## (101)-oriented α-cristobalite SiO₂ with 4.9 single surface silanol groups per square nanometer, etch step (*O)2(*S)SiF + HCl(g) → (*O)2SiClF + *SH (HCl breaking the Si-S back bond; S in place of one of the site's O neighbours), cell area 1.63 nm²
transition-state theory on HSE06-D3(BJ)//r2SCAN+rVV10 results
remark: r2SCAN+rVV10 missed its lab check on barriers
log10(r/s⁻¹) for barrier crossing per vacant site from the gas at 1 Torr and 25 °C: -14.8
log10(r/s⁻¹) for barrier crossing per vacant site from the gas at 1 Torr and 250 °C: -7.3
log10(r/s⁻¹) for barrier crossing per vacant site from the gas at 1 Torr and 600 °C: -3.2
decadic logarithm of the barrier-crossing rate constant in s⁻¹ from the adsorbed state at 25 °C: -10.6
decadic logarithm of the barrier-crossing rate constant in s⁻¹ from the adsorbed state at 250 °C: -1.0
decadic logarithm of the barrier-crossing rate constant in s⁻¹ from the adsorbed state at 600 °C: 4.0

## F-terminated Si(100)-(2×1), one F per dimer atom, etch step F2(g) → F (on a further Si) + F (on a further Si and a further Si), with the surface's Si-Si parted (the first reaction of F2 near the Si-Si back bond of (*Si)SiF3; once the site has reacted with 2 F2), 1.18 nm² supercell
transition-state theory on HSE06-D3(BJ)//r2SCAN+rVV10 results
remark: r2SCAN+rVV10 missed its lab check on barriers; a lower path may exist; another bond may react more easily; the saddle may be that of another motion
log10(rate/s⁻¹) per free site, from the gas at 1 Torr and 25 °C: 0.4
log10(rate/s⁻¹) per free site, from the gas at 1 Torr and 250 °C: 1.6
log10(rate/s⁻¹) per free site, from the gas at 1 Torr and 600 °C: 2.4

## H-covered Ge(111), reaction SnCl4(g) + H* → SnCl3* + HCl(g) (exchange with a surface group; the two bonds swap partners) at a surface Ge atom, 1.25 nm² cell
transition-state theory on HSE06-D3(BJ)//r2SCAN+rVV10 results
remark: not checked against measurements; a lower path may exist
log10(rate/s⁻¹) per free site from the gas at 1 Torr, 300 °C: -6.9
log10(rate/s⁻¹) per free site from the gas at 1 Torr, 400 °C: -5.5
log10(rate/s⁻¹) per free site from the gas at 1 Torr, 500 °C: -4.5
log k (base 10, s⁻¹) referenced to the adsorbed state, T = 300 °C: 0.2
log k (base 10, s⁻¹) referenced to the adsorbed state, T = 400 °C: 2.2
log k (base 10, s⁻¹) referenced to the adsorbed state, T = 500 °C: 3.6

## otherwise H-covered Si(001)-2×1, reaction SiH4(g) → SiH3* + H* (dissociative adsorption; SiH3 goes to the Ge atom and H to the Si atom) at the two atoms of one dimer (bare Si and bare Ge), 2.36 nm² cell
transition-state theory on rev-vdW-DF2//r2SCAN+rVV10 results
remark: r2SCAN+rVV10 missed its lab check on barriers
log10(rate/s⁻¹) per free site from the gas at 1 Torr, 400 °C: 2.1
log10(rate/s⁻¹) per free site from the gas at 1 Torr, 600 °C: 2.4
log10(rate/s⁻¹) per free site from the gas at 1 Torr, 800 °C: 2.6
log10(rate/s⁻¹) per free site from the gas at 1 Torr, 1000 °C: 2.8
log k (base 10, s⁻¹) referenced to the adsorbed state, T = 400 °C: 9.4
log k (base 10, s⁻¹) referenced to the adsorbed state, T = 600 °C: 10.1

## NH₂/NH-terminated β-Si₃N₄(0001) (6.0 NH₂/nm², 6.0 NH/nm²), etch step (*N)2(*NH)ZrF + H2O(g) → (*N)2ZrF(OH)···*NH2 (H2O adding across the Zr-N back bond (to *NH); Zr in place of the reacting Si atom; the site also has a dative bond to *NH), cell area 1.50 nm²
transition-state theory on RPBE//r2SCAN+rVV10 results
remark: r2SCAN+rVV10 missed its lab check on barriers
log10(r/s⁻¹) for barrier crossing per vacant site from the gas at 1 Torr and 25 °C: -6.4
log10(r/s⁻¹) for barrier crossing per vacant site from the gas at 1 Torr and 250 °C: -3.1
log10(r/s⁻¹) for barrier crossing per vacant site from the gas at 1 Torr and 600 °C: -1.2

## aminated monoclinic HfO₂(001) with bridging NH₂ at 3.8 per nm² and bridging OH at 3.8 per nm², etch step *Hf + *OH + HF(g) → *Hf-F + H2O(g) (HF turning OH into H2O), 1.06 nm² supercell
transition-state theory on r2SCAN+rVV10 results
remark: not checked against measurements; the products lie above the transition state; the surface is metastable, as it has a lower form
log10(rate/s⁻¹) per free site, from the gas at 1 Torr and 600 °C: 4.6